Computed values

* cubic SrHfO<sub>3</sub> (space group #221): MACE-MPA-0 (machine-learned potential) ΔE (vs. I4/mcm phase) 28.39 meV/atom
* cubic perovskite LaAlO<sub>3</sub>: PBE ΔE (vs. I4/mcm phase) 6.43 meV/atom